Calculated properties

r2SCAN+rVV10 gives Sr<sub>2</sub>Si(001) with a hexagonal C(0001) overlayer a minimum atom–atom distance between film and substrate of 2.96 angstrom and an interface dipole barrier of 1.60 eV.
r2SCAN+rVV10 predicts that P63/mmc Mg(0001) on F-43m SiGe(110) has a minimum atom–atom distance between film and substrate of 2.65 angstrom and an interface dipole barrier of -0.891 eV.
r2SCAN+rVV10 gives Ca<sub>3</sub>PN(100) with a TiAl(101) overlayer, fit 4 a minimum atom–atom distance between film and substrate of 1.84 angstrom and an interface dipole barrier of 2.68 eV.
r2SCAN+rVV10 gives InGaN<sub>2</sub>(100) [wurtzite (11-20)] with a NdCd(110) overlayer a minimum atom–atom distance between film and substrate of 2.21 angstrom and an interface dipole barrier of -0.763 eV.
r2SCAN+rVV10 predicts that Dy<sub>2</sub>O<sub>3</sub>(110) with a CoAl(100) overlayer has a minimum atom–atom distance between film and substrate of 1.94 angstrom and an interface dipole barrier of 2.09 eV.
r2SCAN+rVV10 gives GaAs(110) with a TbTe(100) overlayer a minimum atom–atom distance between film and substrate of 2.76 angstrom and an interface dipole barrier of -0.985 eV.
r2SCAN+rVV10 predicts that Sr<sub>2</sub>Ge(001) with a NbAs(103) overlayer has a minimum atom–atom distance between film and substrate of 2.51 angstrom and an interface dipole barrier of 2.51 eV.
r2SCAN+rVV10 predicts that CaWO<sub>4</sub>(101) with a Pt(111) overlayer has a minimum atom–atom distance between film and substrate of 2.15 angstrom and an interface dipole barrier of 1.72 eV.
r2SCAN+rVV10 gives Si(100) with a LiH(100) overlayer, fit 3 a minimum atom–atom distance between film and substrate of 1.70 angstrom and an interface dipole barrier of -2.57 eV.
r2SCAN+rVV10 predicts that Fm-3m Co2FeAl(111) on Pnma YCuS2(001) has a minimum atom–atom distance between film and substrate of 2.25 angstrom and an interface dipole barrier of -0.766 eV.
r2SCAN+rVV10 gives Fm-3m TiN(100) on Fm-3m NaF(100) a minimum atom–atom distance between film and substrate of 2.43 angstrom and an interface dipole barrier of 1.12 eV.
r2SCAN+rVV10 predicts that Zr<sub>3</sub>N<sub>4</sub>(101) with a NiSi(001) overlayer has a minimum atom–atom distance between film and substrate of 1.72 angstrom and an interface dipole barrier of 1.34 eV.
r2SCAN+rVV10 predicts that GeS(100) with a V<sub>3</sub>Sb(100) overlayer, fit 2 has a minimum atom–atom distance between film and substrate of 2.31 angstrom and an interface dipole barrier of -0.845 eV.
r2SCAN+rVV10 predicts that P-6m2 TaN(10-10) on I4/mmm Ba3In2O6(001) has a minimum atom–atom distance between film and substrate of 1.99 angstrom and an interface dipole barrier of 2.85 eV.
r2SCAN+rVV10 predicts that Fm-3m Al(111) on R-3m KLaO2(0001) has a minimum atom–atom distance between film and substrate of 3.70 angstrom and an interface dipole barrier of 2.28 eV.
r2SCAN+rVV10 gives AlInAs<sub>2</sub>(100) [zincblende (110)] with an YZn(110) overlayer a minimum atom–atom distance between film and substrate of 2.72 angstrom and an interface dipole barrier of -0.586 eV.
r2SCAN+rVV10 gives MgSe<sub>2</sub>(100) with an AuZn(100) overlayer, fit 2 a minimum atom–atom distance between film and substrate of 2.43 angstrom and an interface dipole barrier of -0.467 eV.
r2SCAN+rVV10 gives NaN<sub>3</sub>(01-12) with a trigonal SiO<sub>2</sub>(10-10) overlayer a minimum atom–atom distance between film and substrate of 1.75 angstrom.
r2SCAN+rVV10 predicts that InGaAs<sub>2</sub>(100) [zincblende (110)] with a cubic C(110) overlayer has a minimum atom–atom distance between film and substrate of 2.00 angstrom.
r2SCAN+rVV10 gives ZnAl<sub>2</sub>O<sub>4</sub>(100) with a Hg<sub>2</sub>GeSe<sub>4</sub>(001) overlayer a minimum atom–atom distance between film and substrate of 2.23 angstrom.
r2SCAN+rVV10 gives Imma MgB7(011) on P3221 SiO2(10-10) a minimum atom–atom distance between film and substrate of 1.49 angstrom.
r2SCAN+rVV10 predicts that BaSe<sub>3</sub>(101) with an AlB2-type YSi<sub>2</sub>(10-11) overlayer has a minimum atom–atom distance between film and substrate of 2.32 angstrom and an interface dipole barrier of 0.361 eV.
r2SCAN+rVV10 predicts that Pm-3m FeCo(110) on Fm-3m MgO(100), fit 2 has a minimum atom–atom distance between film and substrate of 2.24 angstrom and an interface dipole barrier of 2.04 eV.
r2SCAN+rVV10 gives NaErS<sub>2</sub>(0001) with a hexagonal C(0001) overlayer a minimum atom–atom distance between film and substrate of 2.78 angstrom and an interface dipole barrier of 1.36 eV.
r2SCAN+rVV10 predicts that MgO(100) with a hexagonal C(0001) overlayer has a minimum atom–atom distance between film and substrate of 3.29 angstrom and an interface dipole barrier of -0.341 eV.
r2SCAN+rVV10 predicts that cubic GaN(110) with a ScSb(100) overlayer has a minimum atom–atom distance between film and substrate of 2.14 angstrom and an interface dipole barrier of -0.138 eV.
r2SCAN+rVV10 gives Pm-3m TiRu(100) on P42/nmc ZrO2(001), fit 4 a minimum atom–atom distance between film and substrate of 1.90 angstrom and an interface dipole barrier of -0.600 eV.
r2SCAN+rVV10 predicts that Si(111) with an YOF(01-12) overlayer, fit 2 has a minimum atom–atom distance between film and substrate of 1.69 angstrom.
r2SCAN+rVV10 gives P6/mmm HfB2(10-11) on I-42m Cu2ZnSiTe4(103) a minimum atom–atom distance between film and substrate of 1.96 angstrom and an interface dipole barrier of -0.229 eV.
r2SCAN+rVV10 gives BP(110) with a VNi<sub>3</sub>(112) overlayer a minimum atom–atom distance between film and substrate of 2.04 angstrom and an interface dipole barrier of -0.200 eV.
r2SCAN+rVV10 gives PdSe(001) with a V<sub>3</sub>B<sub>2</sub>(100) overlayer a minimum atom–atom distance between film and substrate of 2.03 angstrom and an interface dipole barrier of -1.46 eV.
r2SCAN+rVV10 predicts that Si(100) with a Bi<sub>2</sub>OS<sub>2</sub>(001) overlayer has a minimum atom–atom distance between film and substrate of 2.12 angstrom and an interface dipole barrier of -0.869 eV.